Computed values

A surface Si atom (bonded to 3 Si, and to Al of the adsorbate; 0.1 Å below the adsorbate-free surface's top heavy atom; one of 2 alike) beside reacted AlHMe2 (split into CH4Al (on Si) and CH3 (on Si)) on bare Si(100) slab with p(2×2) dimer buckling (surface coverage 0.85 nm⁻²) was studied in r2SCAN ΔSCF on r2SCAN+rVV10 geometries (remark: its lab check passed, but had no case like this; other products may be lower), where its Si 2p3/2 binding energy (referenced to the vacuum level of the adsorbate-free surface, calibrated to one measured line) equals 104.00 eV, its Si 2p3/2 chemical shift referenced to the substrate's own Si 2p3/2 line equals -0.24 eV, its Si 2p3/2 initial-state shift vs. the substrate line equals -0.16 eV and its ΔBE_final(Si 2p3/2) vs. substrate peak equals -0.08 eV.